Calculated properties

Compound	Space group	Case	Theory	Result
AlN	P6_3mc, no. 186	ordered alloy with B substituting for 1 of 8 Al atoms, wurtzite structure, neutral Al7BN8 cell of symmetry P3m1, in shear on (10-10) along [-12-10], other stresses relaxed	r2SCAN	separation of the boron–nitrogen neighbours most extended by the load when sheared to 0% strain 1.693 Å; separation of the boron–nitrogen neighbours most extended by the load when sheared to 1.4% strain 1.705 Å; separation of the boron–nitrogen neighbours most extended by the load when sheared to 3.5% strain 1.723 Å; separation of the boron–nitrogen neighbours most extended by the load when sheared to 7% strain 1.762 Å; separation of the boron–nitrogen neighbours most extended by the load when sheared to 8.8% strain 1.785 Å; separation of the boron–nitrogen neighbours most extended by the load when sheared to 10.5% strain 1.811 Å
BN	F-43m, no. 216	in shear on (111) along [1-10], other stresses relaxed	r2SCAN	separation of the boron–nitrogen neighbours most extended by the load when sheared to 17.5% strain 1.598 Å; separation of the boron–nitrogen neighbours most extended by the load when sheared to 21% strain 1.615 Å; separation of the boron–nitrogen neighbours most extended by the load when sheared to 24.5% strain 1.635 Å; separation of the boron–nitrogen neighbours most extended by the load when sheared to 28% strain 1.660 Å; separation of the boron–nitrogen neighbours most extended by the load when sheared to 28.9% strain 1.691 Å; separation of the boron–nitrogen neighbours most extended by the load when sheared to 29.3% strain 1.709 Å